formula & symmetry & system & method & remark & result \\
\hline
am-InGaZnO4 & - & O atom (bonded to 1 In and 2 Ga; to 1 In, 2 Ga and 1 Zn without the defect; 2.89 Å from the defect) at an O vacancy holding one H (charge +1; as H on metal; the missing O was bonded to 1 In, 1 Ga and 2 Zn; nearest metals Ga at 1.9 Å, In at 2.3 Å, Zn at 2.6 Å, Zn at 3.1 Å and In at 3.6 Å) & HSE06 on r2SCAN geometries & such values missed their lab check; a learned potential made the glass; includes a lasting rearrangement of the glass & C_Q(¹⁷O) 5.43 MHz \\
initially bare bixbyite In2O3(111), after replacing 3.4 O per nm² by 2 F each & - & reaction O(surface) + 2 HF(g) → 2 F(surface) + H2O(g), 1.78 nm² cell & rev-vdW-DF2//r2SCAN+rVV10 & not checked against measurements; a rebuilt layer, which a real surface needn't reach & integral reaction energy at this coverage, averaged from zero coverage -1.52 eV; interval-averaged reaction energy (coverage from 1.7/nm² to the current coverage) -1.13 eV \\
free-standing HfO2 slab (parent phase: tetragonal P42/nmc, orientation: (101), cation layers: 5) & - & indexed with a = 3.6 Å, b = 3.6 Å, c = 5.2 Å, (2×1) surface cell, unpassivated & r2SCAN+rVV10 & not checked against measurements & bond length averaged over cation layer 1 as counted from each of the two surfaces 2.155 Å; bond length averaged over cation layer 2 as counted from each of the two surfaces 2.150 Å; bond length averaged over cation layer 3 as counted from each of the two surfaces 2.151 Å \\
tantalum mononitride (TaN) & P-6m2 & unsupported 1.88-nm-thick nanosheet with (0001) faces, made, 13 atomic layers, symmetric Ta termination & DFT-r2SCAN & magnetic here, unlike the bulk, perhaps spuriously; functionals differ widely on its moments; another spin state competes & highest atom-resolved magnetic moment 0.21 μ_B; minimum atomic magnetic moment m_min (negative when opposite to the largest moment) 0.00 μ_B; signed sum of atomic magnetic moments in the 13-atom cell 0.44 μ_B \\